DFT results

CuGaS2, doped with 10^19.3 cm⁻³ Be, grown at 925 °C with anion share 1 and copper share 1 was studied in r2SCAN, where its acceptor level equals 0.0851 eV and its supersaturation equals -0.485 eV.

the Ba-Y-Cu compound BaYCu4 [Pmma] was studied in r²SCAN, where its formation energy equals -0.1 eV per atom.

The (103) surface plane of radium aluminum germanide (RaAl2Ge2) [I4/mmm] was studied in r²SCAN, where its surface energy equals 0.6 J/m².

potassium copper scandium sulfide (KCuSc2S4) [R3m] was studied in r²SCAN, where its volume equals 20 Å³ per atom.

Dy2GeI2 [R-3m] was studied in optB86b-vdW, where its density equals 6.79 g/cm³ and its energy above competing phases equals -42 meV/atom.

Within r²SCAN, Ni5Be [P2/m] is found to have a volume of 10 Å³ per atom.

Within HSE06, sodium mercury fluoride (NaHgF3) [R3c] is found to have a calculated least direct gap of 3.43 eV.

Within r2SCAN (on a learned potential's structures, which DFT didn't relax again where its forces were small, with any size correction from that potential's own relaxations), zinc scandium oxide (ZnSc2O4) [Fd-3m] (ion: O, by: vacancy, directions: 1) is found to have a migration barrier for O by vacancies of 1.79 eV.

GaAs:Zn ([Zn] = 10^18.5 cm⁻³, growth temperature 900 °C, anion share 0.66) was studied in r2SCAN, where its log10 of the holes per cm³ equals 18.50 and its supersaturation equals -1.15 eV.

Within r²SCAN, Pt6B2Bi [R-3m] is found to have a density of 16.59 g/cm³, an energy above competing phases of 43 meV/atom, a cohesive energy of 5.61 eV/atom and a states at Fermi level of 0.47 per eV per atom.

Within PET-MAD corrected by rev-vdW-DF2, by classical dynamics, K2CuRhCl6 [C2/m] (element: Cu, temperature: 600, vacancies: 0) (remark: an upper limit) is found to have a log tracer diffusion coefficient of Cu (or its upper limit) at 600 K in the perfect crystal of -7.98 log₁₀ of cm²/s and a log10 of Cu's ionic conductivity (or its upper limit) at 600 K in the perfect crystal, in dynamics under a potential corrected by DFT of -3.90 S/cm.

lithium magnesium gallium oxide (Li7Mg2Ga7O16) [Pc] was studied in HSE06, where its calculated band gap equals 5.1 eV.